First-principles data

compound, symmetry, method, incompressibility [GPa]
Ca16Cr15TeO48, P-1, r2SCAN+U, 190